DFT results

At the r²SCAN+rVV10 level, a shorted thin-film capacitor of wurtzite-structured Al$_{0.67}$Sc$_{0.33}$N(0001) with Ti-terminated TiN(111) as top and bottom electrodes (8 cation planes thick, ordered alloy with zigzag chains of the rarer cation, rock-salt TiN strained to fit the film, single domain, with In in place of all the outermost cations at its top interface, polarized toward the top interface, at the interface that the polarization points toward) (remark: not checked against measurements; the electrode is strained by up to 5.6%; an interface reacted; the film reconstructed here) shows an areal number density of film N to electrode Ti contacts of 32.6 per nm², a smallest interatomic separation between film-side N and electrode-side Ti of 1.95 Å, an average N(film)–Ti(electrode) contact distance of 1.98 Å, an areal number density of film In to electrode Ti contacts of 25.3 per nm², a smallest interatomic separation between film-side In and electrode-side Ti of 2.87 Å and an average In(film)–Ti(electrode) contact distance of 3.19 Å.